DFT results

crystal & space group & system & theory & remark & result \\
\hline
α-trisilicon tetranitride & P31c & substitutional magnesium impurity at the silicon site (Mg$_{\mathrm{Si}}$), at the 6c position, 4 × N at ⟨d⟩ = 1.73 Å & DD-RSH-CAM & - & luminescence band width at 300 K for capture of an electron by the defect with charge -1 0.73 eV \\
zincblende Si$_{0.5}$Ge$_{0.5}$ & F$\bar{4}$3m & boron-vacancy pair (B$_{\mathrm{Ge}}$–V$_{\mathrm{Si}}$), an ordered alloy, charge -1, spin 1, about C3v symmetry, nucleus: Ge with 4 Si at 2.40 to 2.41 Å, 4.08 Å from the atom with the most spin, mean of 3 alike & HSE06 & the ground state is unsure & local spin population from Voronoi analysis 0.025 electrons; integrated s spin density inside the atomic PAW sphere 0.003 electrons; site-projected net spin of p character (PAW sphere) 0.014 electrons; d contribution to the site's PAW-sphere spin magnetisation 0.001 electrons \\